Calculated properties

TaSi$_{2}$ in P6$_{2}$22, No. 180, diffusion of interstitial manganese by r2SCAN → net atomic charge of Mn from Bader analysis, lowest-energy state -1.20 e, μ(Mn) in the lowest-energy state 0.64 μB, ΔV$_{rel}$ (ground state) 14.8 Å³, nearest manganese-silicon separation in the lowest-energy state 2.13 Å, nearest manganese-tantalum separation in the lowest-energy state 2.66 Å